Task: estimate the transition-state theory on r2SCAN+rVV10 result for the reaction HfI4 → HfI3* + I* at a full inhibitor layer of pyridine (bound by pyridine → pyridine*; 2.5 per nm²) on bare Ru(0001) surface (lateral cell area 1.57 nm², under 10 Pa of gas) (remark: not checked against measurements; from a constrained structure, not a true saddle; the inhibitors move aside, over an unknown barrier; the product can fall back, so it assumes a further step that takes 1 s; with estimated vibrations).
Answer: base-10 logarithm of the per-site net rate in s⁻¹ at 150 °C, assuming no competing reactions 4.0, base-10 logarithm of the per-site net rate in s⁻¹ at 250 °C, assuming no competing reactions 2.0 and base-10 logarithm of the per-site net rate in s⁻¹ at 350 °C, assuming no competing reactions -0.6

Task: estimate the transition-state theory on optB88-vdW//r2SCAN+rVV10 result for the reaction N-H* + MoO2(acac)2 → N-MoO(OH)(acac)2* (MoO2(acac)2 = bis(acetylacetonato)dioxomolybdenum) on amorphous Si<sub>3</sub>N<sub>4</sub> with 4.3×10¹⁴ cm⁻² NH<sub>2</sub> and 4.3×10¹⁴ cm⁻² NH (lateral cell area 2.33 nm², under 10 Pa of gas) (remark: r2SCAN+rVV10 missed its lab check on sticking probabilities; its edge-sharing tetrahedra may be unusually reactive; one patch of a glass that a learned potential made; the slab has a lower form; with estimated vibrations).
Answer: log10[k(250 °C)/s⁻¹] for the adsorbed precursor state reacting 4.7